Calculated properties

compound & space group & case & functional & remark & result \\
\hline
Al2PAs & R3m & -3.6% biaxial strain in the (11-20) plane & DFT (r2SCAN) & - & strain energy 31.46 meV/atom; mean in-plane stress σ∥ (positive = tensile) -6.534 GPa \\
aluminum gallium nitride AlGa2N3 & P-6m2, No. 187 & - & PBE+D3(BJ) & - & directional harmonic mean hole mass ⟨1/mh*⟩⁻¹ 1.750 m_e \\
titanium platinum nickel silicide TiPtNi2Si4 & Pm, No. 6 & -0.75% [001] uniaxial strain & PET-OMat-S (machine-learned potential) & doubtful: it relaxed to a cell whose proportions differ from the given one's by over 8% & average volume per atom 13.8 Å³ per atom \\
AlBN2 & P3m1 & at 8 GPa & AM05 & - & calculated lowest direct band-gap energy E_dir 5.321 eV \\
barium calcium vanadium oxide Ba3CaV4O12 & Pmmm, No. 47 & - & DFT (r2SCAN) & - & magnetic moment per atom 0.20 μB per atom \\
beryllium mercury zinc telluride BeHgZnTe3 & Cm, No. 8 & - & DFT-PBEsol & - & electron effective mass m* 0.09 m_e \\
Co4GeSi & P-6m2, No. 187 & - & DFT-PBEsol & - & DOS within ~0.2 eV of EF 1.067 states/eV per atom \\
Hf4Ni3P8 & P-4m2 & - & DFT (r2SCAN) & - & DOS within ~0.4 eV of EF 0.362 states/eV per atom \\